Calculated properties

Task: estimate the r²SCAN+rVV10 result for K2BrClF2 (Cm).
Answer: maximum phonon frequency ω_max at the Gamma point (no NAC) 345 1/cm, wavenumber of the most intense Raman band in the 120–400 cm⁻¹ region 345 1/cm, differential Raman cross-section per unit volume of the most intense peak between 120 and 400 cm⁻¹ 554.9 10⁻⁹ per cm and steradian, combined scattering efficiency of all Raman peaks from 120 to 400 cm⁻¹ (longitudinal optical phonons omitted) 1170.9 10⁻⁹ per cm and steradian and Raman area ratio A_peak/A_total (strongest peak within 120–400 cm⁻¹ over full spectrum) 37 %